Calculated properties

DFT (r2SCAN) gives Y4C7 in P21/c an elastic constant (C11) of 208 GPa, an elastic constant (C12) of 62.1 GPa, an elastic constant (C13) of 72.2 GPa, an elastic constant (C22) of 202 GPa, an elastic constant (C23) of 75.4 GPa and an elastic constant (C33) of 237 GPa.

DFT (r2SCAN) gives Ga3ZnAg2 in C2/m an elastic constant (C44) of 26.1 GPa, an elastic constant (C55) of 26.6 GPa, an elastic constant (C66) of 8.3 GPa, an elastic constant (C15) of 9.1 GPa, an elastic constant (C25) of -8.6 GPa and an elastic constant (C35) of 1.7 GPa.